{"formula": "PtNi3Ge4", "sg": "Pm", "xc": "PBE", "volume per atom [Å³ per atom]": 14.6}
{"formula": "Li3Fe3PtO8", "sg": "R-3m", "xc": "LDA+U", "remark": "not the ground state", "highest spin moment of any atom [μB]": 4.159}
{"formula": "In6WO12", "sg": "R-3", "case": "+1% uniaxial strain along [1-100], other dimensions held", "xc": "HSE06@PBE", "theoretical energy gap [eV]": 3.49}
{"formula": "PbTi2SnO6", "sg": "P4/mmm", "case": "at 3 GPa", "xc": "r²SCAN", "theoretical energy gap [eV]": 1.46}
{"formula": "Ta4MoC5", "sg": "R-3m", "xc": "LDA", "DOS within ~0.2 eV of E_F [states/eV per atom]": 0.361}
{"formula": "Pb2SnSSe2", "sg": "Immm", "xc": "PBE", "lowest zone-center optical phonon frequency (negative if imaginary) [1/cm]": -95.91}
{"formula": "Sc4InN5", "sg": "R-3m", "case": "+1.5% biaxial strain in the (10-10) plane", "xc": "PBE", "volume per atom [Å³ per atom]": 12.1}
{"formula": "Pt2GeSi", "sg": "Pmc21", "case": "+1.5% biaxial strain in the (001) plane, other dimensions held", "xc": "PBE", "DOS within ~0.2 eV of E_F [states/eV per atom]": 0.264, "total energy per atom referenced to zero strain [meV per atom]": 7.045, "average in-plane stress (tensile positive) [GPa]": 4.679}
{"formula": "In3GaO6", "sg": "R-3", "case": "R-3 order with 50% unlike pairs", "xc": "SevenNet-0+D3(BJ) (machine-learned potential)", "formation energy from the elements [eV atom⁻¹]": -1.72}
{"formula": "ScNbO4", "sg": "P-4m2", "case": "at 6 GPa", "xc": "PBEsol", "relative change in volume ΔV/V_0 [%]": -3.011}
{"formula": "Sr2Dy2V4O11", "sg": "Cmmm", "xc": "PBE+U", "formation energy from the elements [eV atom⁻¹]": -2.95}
{"formula": "Na9Ga4", "sg": "Cmcm", "case": "+1% biaxial strain in the (001) plane", "xc": "r2SCAN+D4", "remark": "doubtful", "DOS within ~0.4 eV of E_F [states/eV per atom]": 0.370}